Calculated properties

HSE06 + one-dimensional multiphonon theory gives interstitial Mo in wurtzite GaN (P63mc) (net spin 2 μB at charge +4 and 3 μB at charge +3, in a metastable form at charge +4) (remark: the repulsion is overstated; such values missed their lab check badly, and real capture can be far faster) a direct multiphonon capture cross-section at 300 K (hole capture at charge +3) of 1.2e-22 cm², a direct multiphonon capture cross-section at 150 K (hole capture at charge +3) of 1.1e-24 cm², a direct multiphonon capture cross-section at 450 K (hole capture at charge +3) of 1.1e-21 cm², a direct multiphonon capture coefficient at 300 K (hole capture at charge +3) of 1.2e-15 cm³/s and an activation energy of the capture cross-section near 300 K (hole capture at charge +3) of 0.16 eV. r2SCAN + one-dimensional multiphonon theory with HSE06 coupling predicts that carbon substituting for oxygen in β-gallium oxide (3-fold Ga-coordinated O site, mean distance 1.87 Å, total magnetic moment 0 μB for q = +2 and 1 μB for q = +1, metastable configuration for q = +2) (remark: one charge is never the lowest (negative U); a lower electronic state was found; the host also self-traps holes; the repulsion is overstated; such values missed their lab check badly, and real capture can be far faster) has a direct multiphonon capture cross-section at 300 K (hole capture at charge +1) of 6.1e-22 cm². HISS + one-dimensional multiphonon theory with HSE06 coupling gives cadmium substituting for silicon in β-silicon nitride (P6_3/m, no. 176) (net magnetization 1 μB (q = -1), 0 μB (q = -2)) (remark: from an extrapolated curve; such values missed their lab check badly, and real capture can be far faster) a direct multiphonon capture cross-section at 300 K (hole capture at charge -2) of 1.2e-15 cm². HSE06 + one-dimensional multiphonon theory predicts that the hydrogen interstitial in wurtzite aluminum nitride (spin-polarized, total moment 0 μB at charge state +1 and 1 μB at charge state 0, not the lowest-energy structure but a metastable one at charge state 0) (remark: one charge is never the lowest (negative U); from an extrapolated curve; near or past the s-wave limit, so it only shows fast capture; such values missed their lab check badly, and real capture can be far faster) has a direct multiphonon capture cross-section at 300 K (electron capture at charge +1) of 1.3e-14 cm², a direct multiphonon capture cross-section at 150 K (electron capture at charge +1) of 5e-15 cm², a direct multiphonon capture cross-section at 450 K (electron capture at charge +1) of 2.6e-14 cm², a direct multiphonon capture coefficient at 300 K (electron capture at charge +1) of 2.9e-07 cm³/s and an activation energy of the capture cross-section near 300 K (electron capture at charge +1) of 0.05 eV. HSE06 + one-dimensional multiphonon theory predicts that arsenic substituting for oxygen in monoclinic hafnium oxide (3-fold Hf-coordinated O site, mean distance 2.08 Å, total magnetic moment 0 μB for q = +5 and 1 μB for q = +4, metastable configuration for q = +4) (remark: it has rearranged away from the named sites; one charge is never the lowest (negative U); other routes probably dominate; depends on where the coupling is taken; such values missed their lab check badly, and real capture can be far faster) has a direct multiphonon capture cross-section at 300 K (electron capture at charge +5) of 6.9e-23 cm², a direct multiphonon capture cross-section at 150 K (electron capture at charge +5) of 4.2e-23 cm², a direct multiphonon capture cross-section at 450 K (electron capture at charge +5) of 3e-22 cm², a direct multiphonon capture coefficient at 300 K (electron capture at charge +5) of 6.5e-16 cm³/s and an activation energy of the capture cross-section near 300 K (electron capture at charge +5) of 0.06 eV. DD-r2SCAN + one-dimensional multiphonon theory with HSE06 coupling gives the boron interstitial in 4H-silicon carbide (spin-polarized, total moment 0 μB at charge state +1 and 1 μB at charge state 0, not the lowest-energy structure but a metastable one at charge state +1) (remark: one charge is never the lowest (negative U); other routes probably dominate; such values missed their lab check badly, and real capture can be far faster) a direct multiphonon capture cross-section at 300 K (electron capture at charge +1) of 9.4e-19 cm² and a direct multiphonon capture cross-section at 300 K (hole capture at charge 0) of 7.8e-23 cm². r2SCAN + one-dimensional multiphonon theory with HSE06 coupling predicts that the hydrogen interstitial adjacent to the iron interstitial in diamond cubic silicon (spin-polarized, total moment 2 μB at charge state +1 and 3 μB at charge state 0, not the lowest-energy structure but a metastable one at charge state +1) (remark: the spin is unsure; such values missed their lab check badly, and real capture can be far faster) has a direct multiphonon capture cross-section at 300 K (hole capture at charge 0) of 6.6e-15 cm². HISS + one-dimensional multiphonon theory with HSE06 coupling predicts that tungsten substituting for zirconium in monoclinic zirconia (net magnetization 0 μB (q = +2), 1 μB (q = +1)) (remark: other routes probably dominate; such values missed their lab check badly, and real capture can be far faster) has a direct multiphonon capture cross-section at 300 K (electron capture at charge +2) of 5.3e-20 cm². HISS + one-dimensional multiphonon theory with HSE06 coupling gives gallium substituting for hafnium in monoclinic HfZrO4 (HZO) (Pc, no. 7) (net magnetization 1 μB (q = 0), 0 μB (q = -1)) (remark: the same atoms are lower as another defect; the host also self-traps holes; near or past the s-wave limit, so it only shows fast capture; such values missed their lab check badly, and real capture can be far faster) a direct multiphonon capture cross-section at 300 K (hole capture at charge -1) of 3.6e-13 cm². HSE06 + one-dimensional multiphonon theory gives the hydrogen interstitial in corundum (alumina) (net magnetization 1 μB (q = 0), 0 μB (q = -1)) (remark: one charge is never the lowest (negative U); such values missed their lab check badly, and real capture can be far faster) a direct multiphonon capture cross-section at 300 K (electron capture at charge 0) of 1.2e-14 cm², a direct multiphonon capture cross-section at 150 K (electron capture at charge 0) of 1.4e-14 cm², a direct multiphonon capture cross-section at 450 K (electron capture at charge 0) of 1.3e-14 cm², a direct multiphonon capture coefficient at 300 K (electron capture at charge 0) of 2.3e-07 cm³/s and an activation energy of the capture cross-section near 300 K (electron capture at charge 0) of 0.00 eV. DD-r2SCAN + one-dimensional multiphonon theory with HSE06 coupling predicts that a vacancy of Zn in wurtzite ZnO (P63mc) (net spin 1 μB at charge -1 and 0 μB at charge -2) (remark: the carrier changes its orbital on the way; from an extrapolated curve; near or past the s-wave limit, so it only shows fast capture; depends on where the coupling is taken; such values missed their lab check badly, and real capture can be far faster) has a direct multiphonon capture cross-section at 300 K (hole capture at charge -2) of 3.5e-15 cm². HISS + one-dimensional multiphonon theory with HSE06 coupling gives phosphorus substituting for oxygen in monoclinic InGaZnO4 (IGZO) (P2/m, no. 10) (cation-ordered cell, O site with 3 In + 1 Zn neighbours and average bond length 2.12 Å, M = 1 μB at charge +4, M = 0 μB at charge +3) (remark: it has rearranged away from the named sites; one charge is never the lowest (negative U); an unsure charge correction; one vibration describes it poorly; from an extrapolated curve; near or past the s-wave limit, so it only shows fast capture; such values missed their lab check badly, and real capture can be far faster) a direct multiphonon capture cross-section at 300 K (electron capture at charge +4) of 3.8e-12 cm². r2SCAN + one-dimensional multiphonon theory with HSE06 coupling gives Pd on Si's site in zinc-blende SiGe (F-43m) (an ordered alloy, net spin 1 μB at charge -1 and 0 μB at charge -2) (remark: the spin is unsure; one charge would lose its carrier to a band; the carrier changes its orbital on the way; from an extrapolated curve; such values missed their lab check badly, and real capture can be far faster) a direct multiphonon capture cross-section at 300 K (electron capture at charge -1) of 4.1e-18 cm². DD-r2SCAN + one-dimensional multiphonon theory with HSE06 coupling gives the phosphorus vacancy in zinc blende indium phosphide (net magnetization 0 μB (q = +3), 1 μB (q = +2)) (remark: one charge is never the lowest (negative U); other routes probably dominate; such values missed their lab check badly, and real capture can be far faster) a direct multiphonon capture cross-section at 300 K (hole capture at charge +2) of 3e-19 cm². HISS + one-dimensional multiphonon theory with HSE06 coupling predicts that the gallium–vacancy pair in α-germanium (net magnetization 1 μB (q = -2), 0 μB (q = -3)) (remark: other routes probably dominate; such values missed their lab check badly, and real capture can be far faster) has a direct multiphonon capture cross-section at 300 K (electron capture at charge -2) of 7e-17 cm².